Calculated properties

r2SCAN gives an O atom (bonded to 4 Ga; 3.60 Å from the defect) at two interstitial H from a split H2 (charge 0; as one H on metal and a hydroxyl; the metals nearest to either H are Ga at 1.6 Å, Ga at 2.4 Å, Ga at 2.5 Å, Zn at 2.8 Å and Ga at 3.0 Å) in amorphous Ga-Zn mixed oxide with a molar Ga-to-Zn ratio of 5:1 (remark: not checked against measurements; a learned potential made the glass; with the core hole its sign may differ) an initial-state chemical shift of the O 1s binding energy from its mean in the defect-free film of -0.37 eV and a defect-induced initial-state shift in the O 1s binding energy of the same atom of -0.41 eV.
r2SCAN predicts that an O atom (bonded to 3 Ga; 2.65 Å from the defect) at an O vacancy (charge +2; the missing O was bonded to 3 Ga; nearest metals Ga at 1.8 Å, Ga at 2.1 Å, Ga at 2.4 Å, Ga at 2.8 Å and Ga at 3.3 Å) in amorphous form of Ga2O3 (remark: such values missed their lab check; a learned potential made the glass; the structure isn't a minimum in HSE06; includes a lasting rearrangement of the glass) has a ¹⁷O quadrupolar coupling constant C_Q of 4.92 MHz and a quadrupolar asymmetry parameter ηQ of 0.72.
B3LYP-D4/C-PCM predicts that the cleavage of the Si–O bond by aqueous F⁻ in the SiH2(GeH3)-OH cluster model of SiGe (3 extra explicit H2O, [etchant] = 1 M, associative pathway) (remark: this method missed its lab check; rough, as its top isn't a saddle) has a rise in G at 25 °C evaluated between the same two points as the ωB97M-V barrier of 87.6 kJ mol⁻¹.
r²SCAN with a full core hole gives an O atom (of a hydroxyl; neighbours In at 2.09 Å (which has 6 O), In at 2.19 Å (5 O); H at 0.976 Å; 0.98 Å from the defect) at interstitial H (charge +1; as a hydroxyl; nearest metals Zn at 2.5 Å, In at 2.6 Å, In at 2.6 Å, In at 3.3 Å and Zn at 3.4 Å) in a-InGaZnO (In:Ga:Zn = 4:1:1) (remark: such values missed their lab check; a learned potential made the glass) an O K-edge XANES onset shift (same atom, with defect minus without) of 1.86 eV and an O K-edge absorption centroid shift relative to the same atom without the defect of 0.84 eV.
harmonic transition-state theory on RPBE//rev-vdW-DF2 gives the reaction HI* → H* + I* on Si-terminated MnP-type RhSi(011) (axes b < a < c) precovered with 8.8 I per nm² (1.58 nm² surface supercell) (remark: the barrier may be too high, as the path starts above the reactants' lowest state; the barrier may be too low, as DFT didn't follow the whole path; the reactant is unbound in this method, so this means little) a log10 of the forward rate constant in s⁻¹ at 200 °C of -3.3, a log10 of the forward rate constant in s⁻¹ at 300 °C of -0.7 and a log10 of the forward rate constant in s⁻¹ at 400 °C of 1.2.
PBEsol at r²SCAN's lattice gives a S dopant on a N site in wurtzite gallium nitride (C3v-symmetric defect, net charge +1) an interatomic distance d_S–Ga from the defect S, averaged over 4 adjacent Ga atoms of 2.251 Å.
HSE06 on r²SCAN geometries gives Al substituting for Ga at the As core of a 90° Shockley partial in GaAs (gallium arsenide) (space group F-43m) (Burgers vector 1/6⟨112⟩, line along ⟨110⟩, glide plane (111), core structure: glide set, with the double-period reconstruction, one defect per 16.0 Å of line) (remark: the same calculation in r2SCAN missed its lab check in Si) a dislocation binding energy for a Fermi level 0.25 eV above the valence band maximum, positive if attractive of 0.01 eV and a dislocation binding energy for a Fermi level 1.11 eV above the valence band maximum, positive if attractive of 0.52 eV.
LAK on r²SCAN geometries gives an O atom (bonded to 2 Ga and 1 Zn; 2.53 Å from the defect) at interstitial H (charge -1; as a hydroxyl; nearest metals Ga at 2.4 Å, Zn at 2.4 Å, Zn at 2.5 Å, Ga at 3.0 Å and Ga at 3.4 Å) in amorphous Ga-Zn mixed oxide with a molar Ga-to-Zn ratio of 2:1 (remark: such values missed their lab check; a learned potential made the glass; metals trap two of the electrons; includes a lasting rearrangement of the glass) a ¹⁷O quadrupolar coupling constant C_Q of 2.96 MHz.
RPBE//rev-vdW-DF2 gives SiHCl3(ads) → SiCl3(ads) + H(ads) on acac-precovered (1.9 nm⁻²) Ni/Si-terminated NiSi(111) (1.54 nm² cell, acac: acetylacetonate) (remark: the reactant is unbound in this method, so this means little) an energy barrier for the surface reaction from the adsorbed initial state of 0.90 eV.
r2SCAN predicts that anatase TiO2 (I41/amd) with Cl on 1.56% of the O sites (9.1×10²⁰ cm⁻³) (periodic array of neutral dopants, at the undoped r2SCAN lattice, site symmetry m) (remark: not checked against measurements; another form is close in energy, and other methods may prefer it) has an average first-shell distance around chlorine of 2.372 Å, a smallest interatomic separation between Cl and its nearest neighbors (NN) of 2.311 Å, a maximum nearest-neighbor (NN) distance d_max of Cl of 2.494 Å, a Cl displacement from the substitutional site of 0.73 Å, a ⟨dNN⟩ of the replaced atom in the pure host of 1.951 Å and an average relative change in lattice parameter for an unconstrained cell of 0.260 %.
HSE06-D3(BJ)//r²SCAN+rVV10 gives the reaction Y* + PMe3(g) → Y(PMe3)* at a top Y atom (originally bonded to 3 O and 3 F) on fluorinated (111) facet of bixbyite Y2O3 carrying 3.1 F per square nanometre (surface unit cell of 1.94 nm²) (remark: not checked against measurements; a state may be metastable) an energy change on ligand uptake of -0.91 eV.
rev-vdW-DF2 predicts that the reaction Ru(CH2CHCHCH2)(PhEt)* → Ru(cyclo[C(CH2CH2)CHCHCHCHCH])(CH2CHCHCH2)* + H* on Ru(10-15) precovered with 11.8 H per nm² (1.69 nm² cell, PhEt: ethylbenzene) has a breaking C-H bond distance at the TS of 1.58 Å, a TS imaginary mode frequency with a frozen slab (absolute value) of 819 1/cm, a q_Bader(ads) at the TS of -0.42 e and a ZPVE correction to the forward barrier height of -0.15 eV.
PBEsol on HSE06 geometries predicts that the Mg-C pair (Mg_Hf–C_O) in monoclinic hafnium oxide (space group P2_1/c) (charge -1, spin 1/2, on the O site with 3 Hf at a mean 2.08 Å, about C1 symmetry, nucleus: O with 4 Hf at 2.11 to 2.28 Å, 2.54 Å from the atom with the most spin) (remark: this charge is never the stable one) has an isotropic part of the ¹⁷O hyperfine tensor of -12.3 MHz, an axial component of the ¹⁷O hyperfine tensor, (A∥ − A_iso)/2 of -4.60 MHz and a site spin magnetisation (Voronoi-cell integration) of 0.035 electrons.
PBEsol gives the band of the symmetric C-H stretch of CH3 bonded to Si (3 modes per cell) at the reacting site after the step SiMe3(NMe2) → SiMe3* + NMe2* on W(110), with half a layer of O in threefold hollows (2×1) (1.1 nm² cell) (remark: not checked against measurements; the product may have lower forms) an infrared intensity per cell for polarization perpendicular to the surface of 5.0 km/mol.
HSE06 ΔSCF on r²SCAN+rVV10 geometries predicts that a C atom (in C5HF6O2; bonded to H and 2 C) of reacted hexafluoroacetylacetone (enol) (split into C5HF6O2 (on Zn) and H (on O)) on clean wz-ZnO(10-10) surface (coverage = 0.75/nm2) (remark: its lab check passed, but had no case like this; other products may be lower) has a C 1s binding energy (referenced to the vacuum level of the adsorbate-free surface, calibrated to one measured line) of 289.97 eV.
BEEF-vdW on rescaled rev-vdW-DF2 geometries gives outward diffusion of H at the ferromagnetic Ni(100) surface (1.8 H atoms/nm², from its most stable site up to 2.15 Å deep to that on the surface) (remark: the same calculation in rev-vdW-DF2 missed its lab check) an overall activation energy (no ZPE) of 0.31 eV.
optB88-vdW//rev-vdW-DF2 gives hydrogen loss from adsorbed C2H5 (C2H5* → C2H4* + H*) on the Mo/Si-terminated (110) slab of tetragonal MoSi2 (remark: not checked against measurements) a reaction energy with each species adsorbed separately of 0.00 eV.
HSE06 predicts that a Zr dopant on an Al site in ordered In0.25Al0.75P (space group P-43m) (atomically ordered alloy, each species in equilibrium with its pure elemental phase) (remark: a hybrid suits this metal reservoir poorly; not checked against measurements) has a formation energy with the Fermi level at midgap of 0.57 eV, a most stable charge state with the Fermi level at midgap of 1 e, a defect formation energy ΔHD,q (q = +1, EF = EV) of -0.63 eV and a defect formation energy ΔHD,q (q = 0, EF = EV) of 0.99 eV.
HSE06-D3(BJ)//r²SCAN+rVV10 with a CCSD(T) cluster correction predicts that the etch step (*O)3Si(SH) + H2O(g) → (*O)2Si(OH)(SH) + *OH (H2O breaking the Si-O back bond) on α-cristobalite SiO2(101) slab terminated by 4.9 single Si–OH groups per nm² of surface (1.63 nm² supercell) (remark: r2SCAN+rVV10 missed its lab check on barriers) has an activation barrier relative to the adsorbed reactants of 2.14 eV.
r²SCAN-D4/SMD//B3LYP-D4 gives aqueous HF + H3O⁺ attack breaking the Si-O bond of Si(CH2NH2)(OH)2-OSiH3 (cluster model of a low-k dielectric film or a silane monolayer) (3 extra explicit H2O, [preassociated etchant] = 1 M, associative mechanism) (remark: this method missed its lab check) a Gibbs free energy barrier at 25 °C (largest rise from the reactants or any preceding minimum) of 21.7 kJ mol⁻¹ and a log10 k (Eyring, per bond, k in s⁻¹, 25 °C, 1 M preassociated etchant) of 9.0.
r²SCAN on HSE06 geometries predicts that the F-Al pair (F_O–Al_Hf) in ordered Hf0.5Zr0.5O2 (space group Pc) (polar orthorhombic phase, Hf and Zr in alternate (001) planes, charge -1, spin 1/2, on the O site with 2 Hf and 1 Zr at a mean 2.11 Å, about C1 symmetry, nucleus: F with 1 Al at 1.93 Å, 1 Hf at 2.40 Å and 1 Zr at 2.56 Å, part of the defect, 2.56 Å from the atom with the most spin) (remark: in a test radical the isotropic part was over 25% off the all-electron value) has an isotropic ¹⁹F hyperfine coupling constant of 49.1 MHz and an anisotropic hf coupling A_aniso of ¹⁹F (A∥ = A_iso + 2A_aniso) of 5.08 MHz.
G0W0@ωB97X-D3(BJ)//ωB97X-D3(BJ) predicts that gaseous GeCl(OEt) (name: chloro(ethoxo)germanium) has an ionization energy of occupied level 1, counted from the highest, degenerate levels grouped of 10.3 eV, an ionization energy of occupied level 2, counted from the highest, degenerate levels grouped of 11.0 eV, an ionization energy of occupied level 3, counted from the highest, degenerate levels grouped of 11.3 eV, an ionization energy of occupied level 4, counted from the highest, degenerate levels grouped of 11.7 eV, an ionization energy of occupied level 5, counted from the highest, degenerate levels grouped of 11.9 eV and an ionization energy of occupied level 6, counted from the highest, degenerate levels grouped of 13.7 eV.
ωB97X-D3(BJ) predicts that the reactant complex of the gas-phase oxidative addition Mo(CH2CHCH2)Cp(CO) + CH4 → MoH(CH2CHCH2)(CH3)Cp(CO) (singlet) has an entropy with respect to the infinitely separated reactants (298 K, 1 bar) of -126.7 J/(mol K) and a net charge of the first reactant fragment from Hirshfeld population analysis of -0.07 e.
rev-vdW-DF2//r²SCAN+rVV10 gives the reaction ZrCl4 → ZrCl3* + Cl* (dissociative adsorption) on adsorbate-free anatase TiO2(101) (1.16 nm² surface cell) (remark: not checked against measurements) a reactant adsorption energy (negative if bound) of -2.22 eV, a ΔE from reactants at infinite separation to product of -1.59 eV and an energy of reaction from the separated reactants to the product, minimized over the sites tried of -1.75 eV.
PBEsol (partly with r²SCAN force constants) + T-matrix and Boltzmann transport predicts that a Cr dopant on an Al site in zincblende aluminum phosphide (q = +1, S = 2/2, without phonon–carrier scattering, n_def = 1×10²⁰ cm⁻³) (remark: the same calculation in r2SCAN missed its lab check on dopants that give free carriers; leaves out scattering by the defect's spin or reorientation) has a mode-averaged phonon scattering rate at 1 THz due solely to defect-induced mass disorder of 0.039 ns⁻¹, a mode-averaged phonon scattering rate at 1.5 THz due solely to defect-induced mass disorder of 0.25 ns⁻¹, a mode-averaged phonon scattering rate at 2 THz due solely to defect-induced mass disorder of 1.1 ns⁻¹, a mode-averaged phonon scattering rate at 3 THz due solely to defect-induced mass disorder of 22 ns⁻¹, a mode-averaged phonon scattering rate at 4 THz due solely to defect-induced mass disorder of 30 ns⁻¹ and a mode-averaged phonon scattering rate at 6 THz due solely to defect-induced mass disorder of 17 ns⁻¹.
PBEsol gives Pd at a Cu site of the [001] Σ5 (310) symmetric tilt grain boundary in θ-CuAl2 (one solute per 0.91 nm² of boundary area) (remark: not checked against measurements) a Rice-Wang strengthening energy per solute atom (positive = strengthening, negative = embrittling), solute left at its as-cleaved site of 0.18 eV.
optB86b-vdW predicts that AbC AcB-stacked SnSSe on SnSe2, with SnSSe ordered Se-Sn-S from the bottom (stacking listed bottom to top, anions in uppercase, layers strained to a common in-plane lattice constant) (remark: not checked against measurements) has a potential step (top vacuum minus bottom vacuum) of -313.3 mV, a rigid-layer shear mode frequency of 19.1 1/cm and a rigid-layer LBM frequency of 28.5 1/cm.
LAK on r²SCAN geometries predicts that an O atom (bonded to 2 In and 1 Ga; 2.94 Å from the defect) at an O vacancy (charge +2; the missing O was bonded to 1 In and 3 Zn; nearest metals Zn at 1.9 Å, Zn at 2.1 Å, In at 2.5 Å, Zn at 2.6 Å and Zn at 3.1 Å) in a-InGaZnO (In:Ga:Zn = 2:1:3) (remark: such values missed their lab check; a learned potential made the glass) has a ¹⁷O quadrupolar coupling constant C_Q of 5.14 MHz.
r²SCAN+rVV10 predicts that a single Zn adatom at a close-packed step of Au(100) has a step-foot site energy referenced to the terrace of -0.104 eV.
r2SCAN gives an In atom (bonded to 6 O; to 7 O without the defect; 2.39 Å from the defect) at an O vacancy (charge +2; the missing O was bonded to 2 In and 1 Ga; nearest metals Ga at 2.1 Å, In at 2.4 Å, In at 2.4 Å, Zn at 2.9 Å and In at 3.5 Å) in a-InGaZnO (In:Ga:Zn = 10:1:1) (remark: not checked against measurements; a learned potential made the glass; without the cell's charged background, about 0.2 eV higher per unit of positive charge; with the core hole its sign may differ) an initial-state chemical shift of the In 1s binding energy from its mean in the defect-free film of -0.46 eV and a defect-induced initial-state shift in the In 1s binding energy of the same atom of -0.29 eV.
RPBE on rescaled r²SCAN geometries gives the Ti-F complex formed by replacing two Cu atoms with one Ti and one F in Cu (copper) (space group Fm-3m) (supercell of 108 sites, pair distance 1.90 Å, ideal sites 2.53 Å apart, 4 shared host neighbours) (remark: the same calculation in r2SCAN missed its lab check on indium's pairs in Cu and Ag) a pair binding energy (positive when binding is favorable) of 0.793 eV.
r2SCAN predicts that P21/c ZrO2 with 6.25% of the cations replaced by Ge and 6.25% by Ti (fully relaxed Zr28Ge2Ti2O64 supercell, one special quasi-random structure) (remark: not checked against measurements) has a short lattice constant of the pseudocubic cell of 5.118 Å, a pseudocubic lattice parameter bpc, with apc ≤ bpc ≤ cpc of 5.143 Å and a largest pseudocubic lattice parameter of 5.358 Å.